First-principles data

Within r2SCAN, a Cu₂CdSiTeSe₃(001) slab (Cm) (remark: may be polar) is found to have a specific surface energy of 0.68 J/m2.
W₉S₁₇ (C2/m) was studied in r2SCAN+rVV10, where its calculated VBM–CBM gap equals 0.78 eV.